Calculated properties

r²SCAN predicts that SrLaPd2 [P21/m] has a n(La 5d) per atom summed over filled states of 2.1, a lanthanum 5d band centre (filled states only, Fermi level at zero) of -2.37 eV, a n(La 4f) per atom summed over filled states of 0.2, a lanthanum 4f band centre (filled states only, Fermi level at zero) of -2.47 eV, a n(Pd 4d) per atom summed over filled states of 9.4 and a palladium 4d band centre (filled states only, Fermi level at zero) of -3.13 eV.
r²SCAN+rVV10 predicts that monoclinic lanthanum bismuth nitride La4Bi2N [P21/m] has a n(Bi 6p) per atom summed over filled states of 3.7, a bismuth 6p band centre (filled states only, Fermi level at zero) of -2.46 eV, a n(N 2p) per atom summed over filled states of 3.7 and a nitrogen 2p band centre (filled states only, Fermi level at zero) of -3.73 eV.
r²SCAN+rVV10 gives rhombohedral copper gold telluride CuAu3Te2 [R-3m] a n(Cu 3d) per atom summed over filled states of 9.8, a VBM-referenced center of mass of the occupied Cu 3d partial DOS of -1.76 eV, a n(Au 5d) per atom summed over filled states of 9.7, a VBM-referenced center of mass of the occupied Au 5d partial DOS of -3.48 eV, a n(Te 5s) per atom summed over filled states of 1.8 and a VBM-referenced center of mass of the occupied Te 5s partial DOS of -11.38 eV.
r²SCAN predicts that orthorhombic Y2Au3In5 intermetallic [Cmc21] has a n(In 5p) per atom summed over filled states of 2.2 and an indium 5p band centre (filled states only, Fermi level at zero) of -3.25 eV.
r²SCAN predicts that AgPd2S3 [P-3m1] has a n(Ag 4d) per atom summed over filled states of 9.9, a VBM-referenced center of mass of the occupied Ag 4d partial DOS of -3.26 eV, a n(Pd 4d) per atom summed over filled states of 8.8, a VBM-referenced center of mass of the occupied Pd 4d partial DOS of -3.03 eV, a n(S 3p) per atom summed over filled states of 4.5 and a VBM-referenced center of mass of the occupied S 3p partial DOS of -3.07 eV.
r²SCAN predicts that hexagonal Mg3CoPd2In3 intermetallic [P-62m] has a n(Co 3d) per atom summed over filled states of 7.9, a cobalt 3d band centre (filled states only, Fermi level at zero) of -1.89 eV, a n(Pd 4d) per atom summed over filled states of 9.5, a palladium 4d band centre (filled states only, Fermi level at zero) of -3.07 eV, a n(In 5s) per atom summed over filled states of 1.3 and an indium 5s band centre (filled states only, Fermi level at zero) of -5.82 eV.
r²SCAN predicts that hexagonal YAgGa intermetallic [P-6m2] has a n(Y 4d) per atom summed over filled states of 2.0, an yttrium 4d band centre (filled states only, Fermi level at zero) of -2.33 eV, a n(Ag 4d) per atom summed over filled states of 9.7, a silver 4d band centre (filled states only, Fermi level at zero) of -5.38 eV, a n(Ga 4s) per atom summed over filled states of 1.2 and a gallium 4s band centre (filled states only, Fermi level at zero) of -6.51 eV.
r²SCAN gives orthorhombic calcium palladium silicide Ca2PdSi3 [Fmmm] a n(Pd 4d) per atom summed over filled states of 9.4, a palladium 4d band centre (filled states only, Fermi level at zero) of -3.38 eV, a n(Si 3p) per atom summed over filled states of 3.3 and a silicon 3p band centre (filled states only, Fermi level at zero) of -2.84 eV.
r²SCAN gives monoclinic SrLaZnRuO6 [Pc] a n(La 5d) per atom summed over filled states of 1.2, a VBM-referenced center of mass of the occupied La 5d partial DOS of -3.16 eV, a n(La 4f) per atom summed over filled states of 0.2, a VBM-referenced center of mass of the occupied La 4f partial DOS of -2.18 eV, a n(Zn 3d) per atom summed over filled states of 9.9 and a VBM-referenced center of mass of the occupied Zn 3d partial DOS of -4.85 eV.
r²SCAN predicts that rhombohedral La3Ni8Al intermetallic [R3m] has a n(Al 3p) per atom summed over filled states of 2.1 and an aluminum 3p band centre (filled states only, Fermi level at zero) of -3.41 eV.
r²SCAN predicts that monoclinic Cu5Ga intermetallic [C2/m] has a n(Cu 3d) per atom summed over filled states of 9.8, a copper 3d band centre (filled states only, Fermi level at zero) of -3.26 eV, a n(Ga 4s) per atom summed over filled states of 1.4, a gallium 4s band centre (filled states only, Fermi level at zero) of -7.27 eV, a n(Ga 4p) per atom summed over filled states of 2.9 and a gallium 4p band centre (filled states only, Fermi level at zero) of -4.17 eV.
r²SCAN predicts that orthorhombic Ag3TeF7 [Cmc21] has a n(F 2p) per atom summed over filled states of 5.6 and a VBM-referenced center of mass of the occupied F 2p partial DOS of -4.47 eV.
r²SCAN+U gives CaV4O8 [Cm] a n(V 3d) per atom summed over filled states of 3.0, a VBM-referenced center of mass of the occupied V 3d partial DOS of -3.32 eV, a n(O 2p) per atom summed over filled states of 5.0 and a VBM-referenced center of mass of the occupied O 2p partial DOS of -4.53 eV.
r²SCAN predicts that hexagonal Na3Ba2B6O12F [P63/m] has a n(F 2p) per atom summed over filled states of 5.8 and a VBM-referenced center of mass of the occupied F 2p partial DOS of -2.19 eV.
r²SCAN+rVV10 predicts that trigonal thallium calcium scandium chloride TlCaScCl6 [P-31c] has a n(Tl 6s) per atom summed over filled states of 2.0, a VBM-referenced center of mass of the occupied Tl 6s partial DOS of -2.78 eV, a n(Tl 6p) per atom summed over filled states of 0.7, a n(Sc 3d) per atom summed over filled states of 1.5, a n(Cl 3p) per atom summed over filled states of 5.6 and a VBM-referenced center of mass of the occupied Cl 3p partial DOS of -2.07 eV.
r²SCAN gives monoclinic scandium zirconium cobalt germanide ScZrCoGe2 [C2/m] a n(Ge 4s) per atom summed over filled states of 1.4, a germanium 4s band centre (filled states only, Fermi level at zero) of -9.19 eV, a n(Ge 4p) per atom summed over filled states of 3.1 and a germanium 4p band centre (filled states only, Fermi level at zero) of -3.25 eV.